Simulation summary

We ran PET-MAD-S 1.6 (machine-learned potential) on zinc-blende AlAs [F-43m] and found that its isotropic shear modulus μ (Hill approximation) is 40.01 GPa, its VRH-averaged elastic modulus E is 100.4 GPa, its stiffness matrix element C11 is 103.9 GPa, its stiffness matrix element C12 is 50.27 GPa, its stiffness matrix element C44 is 52.32 GPa and its isotropic Poisson ratio (VRH) is 0.255. Experimentally, it has a shear modulus of 44 GPa, a Young's modulus of 116 GPa, a C11 of 120.5 GPa (cubic, 298 K), a C12 of 57 GPa (zincblende, 298 K), a C44 of 57 GPa (zincblende, 298 K) and a Poisson's ratio of 0.27.
When Se4SnZr [P3m1] is calculated with LDA (remark: doubtful: the gap is so narrow that the bands may be inverted), the CBM effective mass is 0.40 m_0.